First-principles data

formula; symmetry; system; method; remark; ionization potential [eV]
Dy2ZrS5; Pnma; (110) surface, ending in S over 2 S, from the bulk band edges; r²SCAN; 4f levels left out; 5.82
(0 0 1)-oriented Zn2GeAs4 surface; Pnma; terminated by 2 As over 2 Zn, from the bulk band edges; HSE; -; 5.08
BaV3O8; P21/m; (10-1) surface, ending in O over V, O, 2 O and VO2, from the bulk band edges; HSE; -; 8.16
(1 1 0)-oriented Zn2InPN4 surface; Pmn21; terminated by In over N, from the bulk band edges; r²SCAN; -; 4.86
(1 0 0)-oriented Cd(NH3)2B6O10N2H6 surface; Fdd2; terminated by O (out of CdN2O2) over B (out of NH3BO), O, B, a half-occupied layer of H, a half-occupied layer of O, a half-occupied layer of H, NH3O (out of NH3BO), HB, CdN2O (out of CdN2O2) and HB, from the bulk band edges; HSE; -; 8.27
(0 1 0)-oriented Zn4MnTe5 surface; Cm; terminated by Zn4MnTe5 over Zn4MnTe5, from the bulk band edges; HSE; -; 5.75
rankinite (Ca3Si2O7); -; (1 0 -1) face, terminated by O over O, Ca and SiO, from the bulk band edges; r²SCAN; -; 6.78
(0 0 1)-oriented Rh2S3 surface; Pbcn; terminated by a half-occupied layer of S over S and Rh, from the bulk band edges; r²SCAN; -; 5.88
(10-10)-oriented Ca4V2O9 surface; P-3c1; terminated by 2 Ca over O, from the bulk band edges; r²SCAN; -; 3.63
(1 0 0)-oriented Sr2MoO4 surface; Pbca; terminated by a half-occupied layer of O over Sr2MoO2, from the bulk band edges; r2SCAN+U; -; 3.76
K3SbSe3; P213; (210) surface, ending in Sb over K and Se, from the bulk band edges; r2SCAN+rVV10; -; 4.49
(1 1 0)-oriented Cu2GaBSe4 surface; I-4; terminated by CuBSe2 over Se, from the bulk band edges; HSE; -; 5.72